| Crystal | Space group | System | Functional | Remark | Result |
|---|---|---|---|---|---|
| rutile TiO2 | P42/mnm | Al on Ti's site next to F on O's site, charge -1, spin 1/2, about C1 symmetry, nucleus: Ti with 6 O at 1.88 to 2.06 Å, 2.89 Å from the atom with the most spin | r2SCAN on HSE06 geometries | - | site spin magnetisation (Voronoi-cell integration) 0.105 electrons |
| reaction SiH3Cl* → SiH2Cl* + H* on Si-terminated CoSi2(111) precovered with 2.7 Me-amd per nm² | - | 1.49 nm² cell, Me-amd: N,N'-dimethylacetamidinate | harmonic transition-state theory on optB88-vdW//rev-vdW-DF2 | the same calculation in rev-vdW-DF2 missed its lab check on clean surfaces' barriers; the layer has a lower arrangement that the search missed; any barrier to entering the layer is left out; DFT didn't follow the whole path | log10 of the probability of reaction per impinging gas molecule at 300 °C, provided the layer does not block it -0.5 |